{"compound": "gas-phase dissociative electron attachment e⁻ + GeMe2I2 → GeMe2I + I⁻", "method": "ωB97M-V//ωB97X-D3(BJ)", "remark": "not checked against measurements", "thermodynamic threshold (T = 0 K) [eV]": -0.10}
{"compound": "gas-phase dissociative ionization e⁻ + nBu → C2H5⁺ + C2H4 + 2 e⁻", "system": "parent molecule: butyl radical", "method": "CCSD(T)//ωB97X-D3(BJ)", "remark": "not checked against measurements", "thermodynamic threshold (T = 0 K) [eV]": 9.00}
{"compound": "dissociation of an isolated GeOBr molecule into GeBr and O⁻ upon capture of a free electron", "method": "CCSD(T)//ωB97X-D3(BJ)", "remark": "not checked against measurements", "thermodynamic threshold (T = 0 K) [eV]": 2.72}
{"compound": "F-atom loss on electron ionization of gaseous AlFBr (products: AlBr⁺ + F + 2 e⁻)", "method": "CCSD(T)//ωB97X-D3(BJ)", "remark": "not checked against measurements", "thermodynamic threshold (T = 0 K) [eV]": 13.72}
{"compound": "the gas-phase dissociative electron attachment e⁻ + BH2(vinyl) → BH(vinyl) + H⁻", "method": "ωB97M-V//ωB97X-D3(BJ)", "remark": "not checked against measurements", "thermodynamic threshold (T = 0 K) [eV]": 3.60}
{"compound": "F-atom loss on electron ionization of gaseous CF3OH (products: CF2OH⁺ + F + 2 e⁻)", "system": "parent molecule: trifluoromethanol", "method": "B2GP-PLYP-D3(BJ)//ωB97X-D3(BJ)", "remark": "this method's mean absolute error is over its lab check's limit", "thermodynamic threshold (T = 0 K) [eV]": 13.15}
{"compound": "gas-phase ion-pair formation e⁻ + GeH3(tBu) → GeH3⁻ + tBu⁺ + e⁻", "method": "ωB97M-V//ωB97X-D3(BJ)", "remark": "not checked against measurements", "thermodynamic threshold (T = 0 K) [eV]": 7.92}
{"compound": "the gas-phase dissociative electron attachment e⁻ + Ge(NHMe)(NEtMe) → Ge(NEtMe) + NHMe⁻", "method": "ωB97M-V//ωB97X-D3(BJ)", "remark": "not checked against measurements", "thermodynamic threshold (T = 0 K) [eV]": 2.89}